formula, space group, functional, result
RhIrGaAl, F-43m, r²SCAN, plasma frequency 4.81 eV; rms Fermi velocity 5.70 ×10⁵ m/s; resistivity times mean free path 16.7 ×10⁻¹⁶ Ω m²
Ag3Au8Al2, P2/m, r²SCAN, plasma frequency 6.43 eV; rms Fermi velocity 9.72 ×10⁵ m/s; resistivity times mean free path 12.6 ×10⁻¹⁶ Ω m²; lowest plasma frequency 5.69 eV; highest plasma frequency 7.40 eV; resistivity times mean free path along best axis 9.72 ×10⁻¹⁶ Ω m²
Sc5PtZn4, P4/mmm, r²SCAN, plasma frequency 4.27 eV; rms Fermi velocity 4.41 ×10⁵ m/s; resistivity times mean free path 12.9 ×10⁻¹⁶ Ω m²; lowest plasma frequency 3.68 eV; highest plasma frequency 4.53 eV; resistivity times mean free path along best axis 11.6 ×10⁻¹⁶ Ω m²
Au4In2SnSb, Fmmm, r²SCAN, plasma frequency 8.06 eV; rms Fermi velocity 12.3 ×10⁵ m/s; resistivity times mean free path 9.88 ×10⁻¹⁶ Ω m²; lowest plasma frequency 7.89 eV; highest plasma frequency 8.27 eV; resistivity times mean free path along best axis 9.08 ×10⁻¹⁶ Ω m²
Ti3Co2Zn3, P-62m, r²SCAN, plasma frequency 3.25 eV; rms Fermi velocity 3.29 ×10⁵ m/s; resistivity times mean free path 16.0 ×10⁻¹⁶ Ω m²; lowest plasma frequency 2.83 eV; highest plasma frequency 3.94 eV; resistivity times mean free path along best axis 12.2 ×10⁻¹⁶ Ω m²
Sc2AuGe2, P4/mbm, r²SCAN, plasma frequency 3.67 eV; rms Fermi velocity 4.61 ×10⁵ m/s; resistivity times mean free path 17.5 ×10⁻¹⁶ Ω m²; lowest plasma frequency 3.60 eV; highest plasma frequency 3.71 eV; resistivity times mean free path along best axis 15.8 ×10⁻¹⁶ Ω m²
Ni3Pt2Au, P4/mmm, r²SCAN, plasma frequency 6.03 eV; rms Fermi velocity 4.23 ×10⁵ m/s; resistivity times mean free path 7.48 ×10⁻¹⁶ Ω m²; lowest plasma frequency 5.56 eV; highest plasma frequency 6.25 eV; resistivity times mean free path along best axis 6.68 ×10⁻¹⁶ Ω m²
UCu4Al8, I4/mmm, r²SCAN, plasma frequency 3.56 eV; rms Fermi velocity 5.45 ×10⁵ m/s; resistivity times mean free path 22.5 ×10⁻¹⁶ Ω m²; lowest plasma frequency 3.45 eV; highest plasma frequency 3.78 eV; resistivity times mean free path along best axis 19.5 ×10⁻¹⁶ Ω m²
HfMo7, Im-3m, r²SCAN, plasma frequency 6.69 eV; rms Fermi velocity 7.77 ×10⁵ m/s; resistivity times mean free path 9.15 ×10⁻¹⁶ Ω m²
LaIr4Ga6, P-6m2, r²SCAN, plasma frequency 4.12 eV; rms Fermi velocity 5.29 ×10⁵ m/s; resistivity times mean free path 16.5 ×10⁻¹⁶ Ω m²; lowest plasma frequency 3.01 eV; highest plasma frequency 5.72 eV; resistivity times mean free path along best axis 9.18 ×10⁻¹⁶ Ω m²
WB2, R-3m, r²SCAN, plasma frequency 6.80 eV; rms Fermi velocity 7.31 ×10⁵ m/s; resistivity times mean free path 8.29 ×10⁻¹⁶ Ω m²; lowest plasma frequency 6.11 eV; highest plasma frequency 8.00 eV; resistivity times mean free path along best axis 6.56 ×10⁻¹⁶ Ω m²
Cr2TiS4, C2/m, r²SCAN, plasma frequency 0.86 eV; rms Fermi velocity 1.75 ×10⁵ m/s; resistivity times mean free path 128 ×10⁻¹⁶ Ω m²; lowest plasma frequency 0.57 eV; highest plasma frequency 1.18 eV; resistivity times mean free path along best axis 71.1 ×10⁻¹⁶ Ω m²
Mg2CuIn8, P4/mmm, r²SCAN, plasma frequency 7.66 eV; rms Fermi velocity 11.5 ×10⁵ m/s; resistivity times mean free path 10.1 ×10⁻¹⁶ Ω m²; lowest plasma frequency 7.59 eV; highest plasma frequency 7.69 eV; resistivity times mean free path along best axis 10.0 ×10⁻¹⁶ Ω m²
HoAl2, Fd-3m, r²SCAN, plasma frequency 3.75 eV; rms Fermi velocity 3.99 ×10⁵ m/s; resistivity times mean free path 16.4 ×10⁻¹⁶ Ω m²
Mg7Zr2, P-31m, r²SCAN, plasma frequency 2.57 eV; rms Fermi velocity 3.51 ×10⁵ m/s; resistivity times mean free path 29.2 ×10⁻¹⁶ Ω m²; lowest plasma frequency 2.57 eV; highest plasma frequency 2.58 eV; resistivity times mean free path along best axis 25.1 ×10⁻¹⁶ Ω m²
Mg3IrIn3Ge2, P-62m, r²SCAN, plasma frequency 4.85 eV; rms Fermi velocity 7.64 ×10⁵ m/s; resistivity times mean free path 16.8 ×10⁻¹⁶ Ω m²; lowest plasma frequency 4.21 eV; highest plasma frequency 5.92 eV; resistivity times mean free path along best axis 12.0 ×10⁻¹⁶ Ω m²